r²SCAN gives KTlTeCl6 (P42/mmc) (at 4.5 GPa) a theoretical minimum direct energy gap of 2.449 eV.
r²SCAN predicts that SeTeW (P-6m2) (remark: doubtful: it includes the strain energy of another functional's geometry) has an E_form of -0.31 eV per atom.
r²SCAN gives TaNbN2 (tantalum niobium nitride) (C2/m) (external pressure of 3 GPa) a near-Fermi-level density of states (DOS, window half-width ≈ 0.2 eV) of 0.298 states/eV per atom.
PBE predicts that O4SiTi (F-43m) has a Hill-averaged Poisson ratio of 0.392, an isotropic aggregate V_P of 8.856 km/s, a polycrystalline shear wave velocity of 3.732 km/s and a Debye temperature derived from elastic moduli of 456.4 K.
PBE predicts that HgMg3Se2Te2 (Pmmm) (remark: doubtful) has a near-Fermi-level density of states (DOS, window half-width ≈ 0.2 eV) of 0.161 states/eV per atom.
PBE gives Mg2SnSiO6 (R3) an E_form of -2.33 eV per atom.
PBE+rVV10L gives 4H-SiC (P63mc) (+0.8% biaxial strain in the (11-20) plane) an electron band mass of 0.35 m₀. Experimentally, unstrained SiC (4H, P63mc) has an electron mass of 0.4 m_e (per valley with 3 valleys, used for Richardson constant on (0001)).
PBEsol predicts that HfVO4 (hafnium vanadium oxide) (P-421m) (ferromagnetic configuration) has an E_form of -2.99 eV per atom.